Calculated properties

Task: estimate the r2SCAN meta-GGA result for InAu₂Pd (space group I4̄m2, no. 119).
Answer: calculated E_g 0.00 eV

Q: What does r2SCAN meta-GGA give for SnTiBa₂S₆ (space group P4mm, no. 99)?
A: The cell length a is 4.748 Å, the unit-cell parameter c is 5.724 Å, the density is 4.076 g/cm3, the mean nearest-neighbour distance is 2.522 Å, the average distance between Ti and its 6 nearest neighbours is 2.571 Å and the average distance between Sn and its 6 nearest neighbours is 2.636 Å.

Task: estimate the PET-OMAD-S (machine-learned potential) result for the (112̄0) surface of LuNaSe₂ (space group R3̄m, no. 166) (6.0 Å film).
Answer: E_surf 0.77 J m-2

Task: estimate the HSE06 hybrid DFT result for the (100) surface of Sn₂La₄O (space group I4/mmm, no. 139) (4.8 Å film).
Answer: calculated E_g 0.00 eV